Computed values

## pristine TiN(100), reaction [C4H9S]* + TiCl4 → Cl* + [C4H9S]TiCl3 at a full inhibitor layer of butanethiol (bound by BuSH → C4H9S* + ½ H2; 5.6 per nm²), less one molecule per cell,, 1.78 nm² cell, gas at 10 Pa
transition-state theory on optB88-vdW//r2SCAN+rVV10 results
remark: not checked against measurements; from a constrained structure, not a true saddle; the reference layer relaxed to a lower form; with estimated vibrations
log10 of the probability of reaction per gas-surface collision at 250 °C: -11.6

## gas-phase reaction MoCl5 + cyclo[NHSiH2NHSiH2] → Mo(cyclo[NSiH2NHSiH2])Cl4 + HCl, second reactant: a molecular model of a silazane ring of two Si; surface modeled: silicon nitride
transition-state theory with Eckart tunneling on ωB97M-V//ωB97X-D3(BJ) results
remark: not checked against measurements; a structure keeps a stray imaginary mode
base-10 logarithm of the high-pressure-limit probability of reaction per collision at 100 °C: -5.3
base-10 logarithm of the high-pressure-limit probability of reaction per collision at 200 °C: -5.4
base-10 logarithm of the high-pressure-limit probability of reaction per collision at 300 °C: -5.5
base-10 logarithm of the high-pressure-limit probability of reaction per collision at 400 °C: -5.6

## the gas-phase addition MoO2Br2 + NH3 → MoO(NH2)(OH)Br2
transition-state theory with Eckart tunneling on ωB97M-V//ωB97X-D3(BJ) results
remark: not checked against measurements; may be far slower at low pressure
base-10 logarithm of the high-pressure-limit probability of reaction per collision at 100 °C: -18.4
base-10 logarithm of the high-pressure-limit probability of reaction per collision at 200 °C: -15.6
base-10 logarithm of the high-pressure-limit probability of reaction per collision at 300 °C: -13.6
base-10 logarithm of the high-pressure-limit probability of reaction per collision at 400 °C: -12.2

## amorphous Si3N4 with 4.3 NH2 and 4.3 NH per 100 Å² of surface, reaction N-H* + Hf(NMe2)4 → N-Hf(NMe2)3* + HNMe2 (Hf(NMe2)4 = tetrakis(dimethylamido)hafnium) at a full inhibitor layer of 1,2,4-triazole (bound by triazole + NH2* → C2H2N3* + NH3; 3.4 per nm²), 1.16 nm² cell, gas at 10 Pa
transition-state theory on ωB97M-V//r2SCAN+rVV10 results
remark: not checked against measurements; its edge-sharing tetrahedra may be unusually reactive; no saddle was found; one patch of a glass that a learned potential made; the products lie above the transition state; the slab has a lower form; with estimated vibrations
log10 of the probability of reaction per gas-surface collision at 250 °C: -8.4

## amorphous Al2O3 with 7.2 OH per nm², reaction [C5H7O2]* + Mo(C6H6)2 → [C5H7O2]Mo(C6H6)* + C6H6 at a full inhibitor layer of acetylacetone (enol) (bound by Hacac + OH* → C5H7O2* + H2O; 3.6 per nm²), 1.11 nm² cell, gas at 10 Pa
transition-state theory on HSE06-D3(BJ)//r2SCAN+rVV10 results
remark: not checked against measurements; a structure isn't fully relaxed; from a constrained structure, not a true saddle; one patch of a glass that a learned potential made; the slab has a lower form; the top may be a constrained point on the way into the layer; the true top may be higher; with estimated vibrations
log10 of the probability of reaction per gas-surface collision at 250 °C: -18.0

## gas-phase abstraction Ru(CH2CHCHCH2)(PhEt) + CH3 → Ru(cyclo[C(CHCH3)CHCHCHCHCH])(CH2CHCHCH2) + CH4, PhEt: ethylbenzene
transition-state theory with Eckart tunneling on ωB97M-V//ωB97X-D3(BJ) results
remark: not checked against measurements
base-10 logarithm of the high-pressure-limit probability of reaction per collision at 100 °C: -8.9
base-10 logarithm of the high-pressure-limit probability of reaction per collision at 200 °C: -8.0
base-10 logarithm of the high-pressure-limit probability of reaction per collision at 300 °C: -7.4
base-10 logarithm of the high-pressure-limit probability of reaction per collision at 400 °C: -6.9

## the gas-phase silylation MoO2(acac)2 + SiH4 → MoO2(SiH3)(acac) + Hacac, Hacac: acetylacetone (enol), acac: acetylacetonate
transition-state theory with Eckart tunneling on ωB97M-V//ωB97X-D3(BJ) (ωB97X-V for some structures) results
remark: not checked against measurements
base-10 logarithm of the high-pressure-limit probability of reaction per collision at 100 °C: -32.1
base-10 logarithm of the high-pressure-limit probability of reaction per collision at 200 °C: -26.3
base-10 logarithm of the high-pressure-limit probability of reaction per collision at 300 °C: -22.4
base-10 logarithm of the high-pressure-limit probability of reaction per collision at 400 °C: -19.7

## gas-phase reaction Al(CH3CH(CH3)O)(CH3)2 + SiH(OSiH3)3 → Al(Si(OSiH3)3)(CH3CH(CH3)O)(CH3) + CH4, second reactant: a molecular model of a hydride; surface modeled: silica
transition-state theory with Eckart tunneling on ωB97M-V//ωB97X-D3(BJ) results
remark: not checked against measurements; another of the model's groups binds in the highest saddle, which may lie too low
base-10 logarithm of the high-pressure-limit probability of reaction per collision at 100 °C: -26.9
base-10 logarithm of the high-pressure-limit probability of reaction per collision at 200 °C: -22.8
base-10 logarithm of the high-pressure-limit probability of reaction per collision at 300 °C: -20.1
base-10 logarithm of the high-pressure-limit probability of reaction per collision at 400 °C: -18.2